formula	space group	system	method	remark	result
trigonal ZnCdMgO3	P3m1	-	LDA	-	calculated direct band gap 1.077 eV
trigonal GeSi3O8	P321	ordering with P321 symmetry, 12% of pairs unlike	PW91	doubtful: it includes the strain energy of another functional's geometry	E_f -2.44 eV per atom
orthorhombic NiPt2Co	Cmmm	biaxial ε∥ = +1%, (010) plane	PBE	-	cell volume per atom 13.6 Å³/atom
trigonal Ge2SbAlTe5	P3m1	-	SCAN	doubtful: it includes the strain energy of another functional's geometry	E_f -0.14 eV per atom
orthorhombic ScY2BN4	Pmm2	-	WC	-	calculated direct band gap 0.275 eV
CaMg2PBi	P3m1	+3.6% biaxial strain in the (11-20) plane	PBEsol	-	E_strained − E_unstrained 16.09 meV/atom; average of the two in-plane principal stresses (tension taken as positive) 2.733 GPa
rhombohedral AlIn3O6	R3	biaxial ε∥ = -1.2%, (0001) plane	PBE	-	CBM effective mass 0.20 m0
Sn3Se4S2	-	sheet, -1% uniaxial strain in its plane, at right angles to a shortest lattice vector	GLLB-SC	-	CBM effective mass 0.36 m0